DFT results

Formula & Space group & Functional & Result \\
\hline
BaAgGe$_2$ & No. 63 & r²SCAN & imaginary dielectric function ε$_2$ (interband only) at 3 eV 9.1; imaginary dielectric function ε$_2$ (interband only) at 5 eV 7.8 \\
LaYAgZn & No. 216 & r²SCAN & imaginary dielectric function ε$_2$ (interband only) at 0.5 eV 83; imaginary dielectric function ε$_2$ (interband only) at 0.75 eV 40; imaginary dielectric function ε$_2$ (interband only) at 1 eV 28; imaginary dielectric function ε$_2$ (interband only) at 1.25 eV 22; imaginary dielectric function ε$_2$ (interband only) at 1.5 eV 18; imaginary dielectric function ε$_2$ (interband only) at 2 eV 12 \\